Computed values

LiNbO₂ (P6₃/mmc, No. 194) (-1.5% biaxial strain in the (0001) plane) was studied in GGA-PBEsol, where its lowest optical phonon at the zone centre (negative if imaginary) equals 73.96 cm⁻¹, its mean lattice thermal conductivity at 300 K equals 30.98 W/(m K), its lattice thermal conductivity across the c axis at 300 K equals 43.56 W/(m K), its lattice thermal conductivity along the c axis at 300 K equals 5.817 W/(m K) and its mean lattice thermal conductivity at 300 K with a single isotope of each element equals 31.55 W/(m K).

Within GW (G0W0@PBE), zinc-blende BP (F-43m) (+0.8% uniaxial strain along [001]) is found to have a computed band gap of 1.86 eV. Experiment gives unstrained BP (F-43m) a band gap of 2.0 eV (298 K).

Within LDA, bcc K is found to have a density of states within about 0.2 eV of the Fermi level of 0.734 states/eV per atom and a mean Fermi velocity of 8.364 10⁵ m/s.

Within GGA-PBEsol, AlBN₂ (P4̄m2, No. 115) (-2% biaxial strain in the (110) plane) is found to have a lattice constant a of 2.794 Å, a lattice constant c of 4.046 Å, a density of 3.463 g/cm³, a mean distance to the nearest neighbour of 1.681 Å, a shortest distance from Al to its first shell of neighbours of 1.827 Å and a longest distance from Al to its first shell of neighbours of 1.827 Å.

Within r²SCAN, AlB2-type YB2 (P6/mmm) (+0.75% biaxial strain in the (10-10) plane) (remark: without LO-TO splitting) is found to have a highest zone-center phonon frequency of 613 cm-1.

Within GGA-PBEsol, fluorite-type AuGa₂ (+3% biaxial strain in the (001) plane) is found to have a resistivity times mean free path, ρλ (in the basal plane) of 9.472 10⁻¹⁶ Ω m², a resistivity times mean free path, ρλ (along c) of 12.21 10⁻¹⁶ Ω m² and a mean in-plane stress, positive in tension of 2.244 GPa.

AsGaInP (P3m1, No. 156) was studied in PW91, where its volume equals 25.1 Å³/atom.

SeZn was studied in GW (G0W0@PBE), where its computed smallest direct gap equals 2.355 eV. As measured, it has a band gap of 2.58 eV (298 K).